Q: What does PET-MAD-S 1.6 (machine-learned potential) give for IrPd2Ge4 (space group P-1)?
A: The bulk modulus B is 118 GPa.